- Ni5Pd3Au6Al2 (C2): PBEsol energy of mixing from Pd4Au3Al and Ni4Au3Al in the I4/mmm structure 20.53 meV/atom